bare TiN(100), reaction MoCl5 → MoCl4* + Cl* at a full inhibitor layer of methanesulfonic acid (bound by MeSO3H → CH3SO3* + ½ H2; 5.6 per nm²), less one molecule per cell,, 1.78 nm² cell by optB88-vdW//r2SCAN+rVV10 (remark: not checked against measurements; from a constrained structure, not a true saddle) → transition-state energy (relative to the separated reactants) -0.97 eV, shift of the transition-state energy by the inhibitor (inhibited less uninhibited surface, each at its best site) 4.10 eV
bare Cu(111), reaction Ru(EtCp)2 → C14H17Ru* + H* (by C-H scission; Ru(EtCp)2 = bis(ethylcyclopentadienyl)ruthenium) at a full inhibitor layer of butanoic acid (bound by nPrCOOH → C4H7O2* + ½ H2; 6.1 per nm²), 1.48 nm² cell by rev-vdW-DF2//r2SCAN+rVV10 (remark: not checked against measurements; a surface atom is drawn up, over an unknown barrier; from a constrained structure, not a true saddle) → transition-state energy (relative to the separated reactants) 3.70 eV, activation barrier (from the adsorbed state) 4.14 eV, shift of the transition-state energy by the inhibitor (inhibited less uninhibited surface, each at its best site) 3.36 eV
bare W(110), reaction MoO2Cl2 → MoOCl2* + O* at a full inhibitor layer of butanethiol (bound by BuSH → C4H9S* + ½ H2; 6.1 per nm²), less one molecule per cell,, 1.48 nm² cell by r2SCAN+rVV10 (remark: not checked against measurements; the reference layer relaxed to a lower form; the top may be a constrained point on the way into the layer) → transition-state energy (relative to the separated reactants) -0.95 eV, shift of the transition-state energy by the inhibitor (inhibited less uninhibited surface, each at its best site) 4.08 eV
amorphous HfO2 with 6.7 OH/nm², reaction O-[C3H9Si]* + Y(MeCp)3 → O-Y(MeCp)2* + [C3H9Si]MeCp (Y(MeCp)3 = tris(methylcyclopentadienyl)yttrium) at a full inhibitor layer of (dimethylamino)trimethylsilane (bound by SiMe3(NMe2) + H* → SiC3H9* + C2H7N; 2.5 per nm²), less one molecule per cell,, 1.19 nm² supercell by HSE06-D3(BJ)//r2SCAN+rVV10 (remark: not checked against measurements; a higher saddle may lie on the way; a spectator ligand has slipped on or left its metal; one patch of a glass that a learned potential made) → transition-state energy (relative to the separated reactants) 2.48 eV, activation barrier (from the adsorbed state) 3.73 eV
amorphous Al2O3 with 7.2 OH per nm², reaction [C6H5N]H* + MoO2(acac)2 → [C6H5N]MoO2(acac)* + Hacac (MoO2(acac)2 = bis(acetylacetonato)dioxomolybdenum) at a full inhibitor layer of aniline (bound by aniline + OH* → C6H6N* + H2O; 4.5 per nm²), 1.11 nm² cell by HSE06-D3(BJ)//r2SCAN+rVV10 (remark: not checked against measurements; from a constrained structure, not a true saddle; one patch of a glass that a learned potential made; the slab has a lower form) → transition-state energy (relative to the separated reactants) 3.89 eV
amorphous SiO2 with 4.1 OH/nm², reaction OH* + Si(OH)(OtBu)3 → C12H27O4Si* + H2O (Si(OH)(OtBu)3 = tris(tert-butoxy)(hydroxy)silane) at a full inhibitor layer of (dimethylamino)trimethylsilane (bound by SiMe3(NMe2) + H* → SiC3H9* + C2H7N; 2.8 per nm²), less one molecule per cell,, 1.45 nm² supercell by optB88-vdW//r2SCAN+rVV10 (remark: not checked against measurements; one patch of a glass that a learned potential made; the slab has a lower form) → transition-state energy (relative to the separated reactants) 0.27 eV, activation barrier (from the adsorbed state) 1.56 eV, shift of the transition-state energy by the inhibitor (inhibited less uninhibited surface, each at its best site) 0.60 eV, reaction energy (from the separated reactants to the adsorbed products) -0.34 eV, reaction energy (from the separated reactants to the separated products) 0.00 eV
OH-terminated a-WO3 (4.1 OH/nm²) as a model for tungsten native oxide, reaction O-H* + Ru(EtCp)2 → O-Ru(EtCp)* + EtCpH (Ru(EtCp)2 = bis(ethylcyclopentadienyl)ruthenium) at a full inhibitor layer of 3-hexyne (bound by hexyne + H* → C6H11*; 2.7 per nm²), less one molecule per cell,, 1.46 nm² supercell by HSE06-D3(BJ)//r2SCAN+rVV10 (remark: not checked against measurements; from a constrained structure, not a true saddle; one patch of a glass that a learned potential made) → transition-state energy (relative to the separated reactants) 1.09 eV, activation barrier (from the adsorbed state) 2.11 eV, shift of the transition-state energy by the inhibitor (inhibited less uninhibited surface, each at its best site) 1.22 eV
bare Mo(110), reaction AlCl3 → AlCl3* (between the inhibitors) at a full inhibitor layer of butanethiol (bound by BuSH → C4H9S* + ½ H2; 5.9 per nm²), less one molecule per cell,, 1.54 nm² cell by optB88-vdW//r2SCAN+rVV10 (remark: not checked against measurements; the top may be a constrained point on the way into the layer) → transition-state energy (relative to the separated reactants) -0.13 eV, activation barrier (from the adsorbed state) 0.54 eV
clean (0001) surface of ruthenium, reaction Ru(EtCp)(dmpd) → C14H19Ru* + H* (by C-H scission; Ru(EtCp)(dmpd) = (2,4-dimethylpentadienyl)(ethylcyclopentadienyl)ruthenium) at a full inhibitor layer of ethanol (bound by EtOH → C2H5O* + ½ H2; 5.7 per nm²), less one molecule per cell,, 1.57 nm² supercell by optB88-vdW//r2SCAN+rVV10 (remark: not checked against measurements; the inhibitors move aside, over an unknown barrier) → transition-state energy (relative to the separated reactants) 0.78 eV, activation barrier (from the adsorbed state) 1.57 eV, shift of the transition-state energy by the inhibitor (inhibited less uninhibited surface, each at its best site) 1.83 eV, reaction energy (from the separated reactants to the adsorbed products) -0.12 eV
amorphous RuO2 film on Ru(0001) bearing 3.8 OH/nm² (model of the native oxide on Ru), reaction Ru(EtCp)2 → C14H17Ru* + H* (by C-H scission; Ru(EtCp)2 = bis(ethylcyclopentadienyl)ruthenium) at a full inhibitor layer of butylphosphonic acid (bound by BuPO3H2 + OH* → PC4H10O3* + H2O; 3.8 per nm²), 1.57 nm² supercell by rev-vdW-DF2//r2SCAN+rVV10 (remark: not checked against measurements; its electronic state is in doubt; one patch of a glass that a learned potential made) → transition-state energy (relative to the separated reactants) 2.07 eV, activation barrier (from the adsorbed state) 2.82 eV, shift of the transition-state energy by the inhibitor (inhibited less uninhibited surface, each at its best site) 2.26 eV, reaction energy (from the separated reactants to the adsorbed products) 1.86 eV